{"compound": "ordered Ga0.25Al0.75N", "space_group": "P21", "system": "germanium-for-gallium substitution (GeGa), site fraction 1/4", "method": "PET-OMAD-S+D3(BJ) (machine-learned potential)", "energy of substitution [eV]": 0.99}
{"compound": "W2SeTe3", "space_group": "Pmc21", "system": "sheet, 1 layer", "method": "r²SCAN+rVV10", "mean nearest-neighbour (NN) spacing [Å]": 2.627, "height difference Δz between the highest and lowest atoms [Å]": 3.678, "lattice constant a [Å]": 3.476, "unit cell dimension b [Å]": 6.014}
{"compound": "Ge2NbSi4W2(110) surface", "space_group": "I4mm", "system": "thickness t = 4.6 Å", "method": "BLYP", "remark": "doubtful: it includes the strain energy of another functional's geometry", "specific surface energy [J m⁻²]": 1.21}
{"compound": "L21 AlCo2Fe", "system": "germanium-for-aluminum substitution (GeAl), site fraction 1/8", "method": "PBEsol+DMFT", "largest local d moment surviving at long times in the paramagnet [μB]": 2.574, "largest unscreened (instantaneous) d-shell local moment [μB]": 2.780}
{"compound": "sodium gold cobalt oxide Na2AuCoO4", "space_group": "Amm2", "system": "(010) surface plane, thickness t = 3.6 Å", "method": "r2SCAN", "remark": "not the ground state", "net spin moment [μB/atom]": 0.25}
{"compound": "Fe3Pt2Ni5 intermetallic", "space_group": "P4/mmm", "method": "HSE06", "calculated band-gap energy [eV]": 0.00}
{"compound": "LaO4Sb(001) surface", "space_group": "C2/c", "system": "thickness t = 6.1 Å", "method": "HSE06", "specific surface energy [J m⁻²]": 1.06}
{"compound": "Ba2Sr2Zn intermetallic", "space_group": "I4/mmm", "method": "r2SCAN", "volume per atom [Å³ per atom]": 48.9}
{"compound": "Mg4ZnSn3 intermetallic", "space_group": "P4/mmm", "system": "(110) surface plane, thickness t = 6.8 Å", "method": "HSE06", "remark": "doubtful: it includes the strain energy of another functional's geometry", "specific surface energy [J m⁻²]": 0.57}
{"compound": "CaY4Rh5", "space_group": "P4/mmm", "method": "HSE06", "density of states within about 0.2 eV of the Fermi energy [states/eV per atom]": 0.325}
{"compound": "Cu4Al intermetallic", "system": "(110) slab, ≈12-Å-thick layer, film plane {210} in the underlying cubic frame, outermost Cu exchanged for Pt", "method": "HSE06", "work function Φ [eV]": 4.74}
{"compound": "SrMgPdZn intermetallic", "space_group": "R3m", "system": "calcium-for-strontium substitution (CaSr), site fraction 1/13", "method": "rev-vdW-DF2", "density of states within about 0.4 eV of the Fermi energy [states/eV per atom]": 0.491}